Compound	Space group	System	Theory	Result	observed
orthorhombic ZnBe2Te3	No. 44	-	r²SCAN	mass per unit volume 5.27 g/cm^3; cohesive energy 3.14 eV atom⁻¹	-
Cu2ZnGeSe2S2	Pmn21	-	r²SCAN	mass per unit volume 5.03 g/cm^3; energy above the convex hull of competing phases 7 meV/atom; cohesive energy 3.50 eV atom⁻¹	-
monoclinic SrLaMgSbO6	No. 7	-	r²SCAN	mass per unit volume 6.14 g/cm^3; cohesive energy 5.57 eV atom⁻¹	-
orthorhombic La3Mn4Sn4	No. 71	-	r²SCAN	mass per unit volume 6.76 g/cm^3; energy above the convex hull of competing phases -12 meV/atom; cohesive energy 3.99 eV atom⁻¹; DOS at the Fermi level 0.49 per eV per atom	-
rhombohedral BiZnO3	No. 146	-	r2SCAN+rVV10	mass per unit volume 8.55 g/cm^3; energy above the convex hull of competing phases 108 meV/atom; cohesive energy 3.82 eV atom⁻¹	-
orthorhombic RbZnAuS2	No. 67	-	r2SCAN+rVV10	mass per unit volume 5.62 g/cm^3; energy above the convex hull of competing phases 9 meV/atom; cohesive energy 3.39 eV atom⁻¹	-
tetragonal PrPd2PtB	No. 99	-	r²SCAN	mass per unit volume 11.23 g/cm^3; energy above the convex hull of competing phases 16 meV/atom; DOS at the Fermi level 0.16 per eV per atom	-
CsCl-type CoGa	-	-	PBEsol	mass per unit volume 9.33 g/cm^3; energy above the convex hull of competing phases -13 meV/atom; DOS at the Fermi level 0.61 per eV per atom	-
orthorhombic UVC2	No. 62	-	r²SCAN	mass per unit volume 10.93 g/cm^3; energy above the convex hull of competing phases -35 meV/atom; cohesive energy 6.82 eV atom⁻¹; DOS at the Fermi level 0.79 per eV per atom	-
tetragonal Cd3BeTe4	No. 121	-	r²SCAN	mass per unit volume 5.61 g/cm^3; energy above the convex hull of competing phases 18 meV/atom; cohesive energy 2.54 eV atom⁻¹	-
monoclinic Ba24HoSc23O60	No. 6	-	r²SCAN	mass per unit volume 5.33 g/cm^3; energy above the convex hull of competing phases 21 meV/atom	-
monoclinic Sb3Se2	No. 12	-	r2SCAN+D4	mass per unit volume 5.98 g/cm^3; energy above the convex hull of competing phases 10 meV/atom	-
Zr8Ge7OsO32	C2	-	r²SCAN	mass per unit volume 6.35 g/cm^3; energy above the convex hull of competing phases 39 meV/atom; cohesive energy 6.29 eV atom⁻¹	-
cubic Y4Rh7As6	No. 229	-	r²SCAN	mass per unit volume 8.67 g/cm^3; energy above the convex hull of competing phases 8 meV/atom; cohesive energy 5.32 eV atom⁻¹; DOS at the Fermi level 0.40 per eV per atom	-
trigonal Bi7Ru16VO48	No. 162	-	r²SCAN	mass per unit volume 7.30 g/cm^3; energy above the convex hull of competing phases 69 meV/atom; cohesive energy 4.78 eV atom⁻¹; DOS at the Fermi level 0.22 per eV per atom	-
rhombohedral Li4F3	No. 166	-	r2SCAN+D4	mass per unit volume 2.11 g/cm^3; energy above the convex hull of competing phases 56 meV/atom; DOS at the Fermi level 0.05 per eV per atom	-
cubic Ca7ZnF16	No. 216	spin-unpolarized	PBE0	mass per unit volume 3.34 g/cm^3	-
CdSc2O4	Fd-3m	-	r²SCAN	mass per unit volume 4.86 g/cm^3; energy above the convex hull of competing phases 2 meV/atom; cohesive energy 6.04 eV atom⁻¹	-
monoclinic YMoN3	No. 15	-	r²SCAN	mass per unit volume 5.06 g/cm^3; energy above the convex hull of competing phases -63 meV/atom; cohesive energy 5.93 eV atom⁻¹	-
orthorhombic NbRu6Ga5	No. 65	-	r²SCAN	mass per unit volume 10.48 g/cm^3; energy above the convex hull of competing phases -21 meV/atom; cohesive energy 5.30 eV atom⁻¹; DOS at the Fermi level 0.66 per eV per atom	-
orthorhombic TaV3C2	No. 74	-	r²SCAN	mass per unit volume 8.39 g/cm^3; energy above the convex hull of competing phases 106 meV/atom; cohesive energy 6.70 eV atom⁻¹; DOS at the Fermi level 0.65 per eV per atom	-
trigonal Bi4SiTe7	No. 164	-	r2SCAN+rVV10	mass per unit volume 7.31 g/cm^3; energy above the convex hull of competing phases 77 meV/atom; cohesive energy 2.86 eV atom⁻¹	-
orthorhombic ordered Ga0.2Al0.8As	No. 44	-	r²SCAN	mass per unit volume 4.01 g/cm^3; energy above the convex hull of competing phases 2 meV/atom; cohesive energy 3.75 eV atom⁻¹	-
ZnTiF6	R-3	-	r²SCAN	mass per unit volume 3.66 g/cm^3; energy above the convex hull of competing phases -48 meV/atom; cohesive energy 4.69 eV atom⁻¹	-
monoclinic HfZrSeS5	No. 6	-	r²SCAN	mass per unit volume 4.78 g/cm^3; energy above the convex hull of competing phases 18 meV/atom; cohesive energy 5.04 eV atom⁻¹	-
tetragonal ZrNi2Ge3	No. 139	-	r²SCAN	mass per unit volume 7.72 g/cm^3; energy above the convex hull of competing phases 36 meV/atom; cohesive energy 4.93 eV atom⁻¹; DOS at the Fermi level 0.31 per eV per atom	-
Ta3SiN4	Pm-3m	-	r²SCAN	mass per unit volume 12.29 g/cm^3; energy above the convex hull of competing phases 782 meV/atom; cohesive energy 6.49 eV atom⁻¹; DOS at the Fermi level 0.37 per eV per atom	-
Ba2Be2P3	C2/m	-	r2SCAN+rVV10	mass per unit volume 3.99 g/cm^3; energy above the convex hull of competing phases 95 meV/atom; cohesive energy 4.16 eV atom⁻¹; DOS at the Fermi level 0.11 per eV per atom	-
Ti5Al2CN2	R3m	-	r²SCAN	mass per unit volume 4.40 g/cm^3; energy above the convex hull of competing phases 3 meV/atom; cohesive energy 6.02 eV atom⁻¹; DOS at the Fermi level 0.46 per eV per atom	-
tetragonal V2B	No. 87	spin-unpolarized	r²SCAN	mass per unit volume 5.99 g/cm^3; cohesive energy 5.79 eV atom⁻¹; DOS at the Fermi level 0.605 per eV per atom	-
tetragonal TlInSe2	I4/mcm	-	r2SCAN+rVV10	mass per unit volume 7.11 g/cm^3; energy above the convex hull of competing phases -41 meV/atom; cohesive energy 3.27 eV atom⁻¹	density = 7.18 g/cm³ (tetragonal, single crystal, 293 K)
tetragonal Rh3SnB	No. 127	-	r²SCAN	mass per unit volume 10.46 g/cm^3; energy above the convex hull of competing phases -4 meV/atom; cohesive energy 5.61 eV atom⁻¹; DOS at the Fermi level 0.17 per eV per atom	-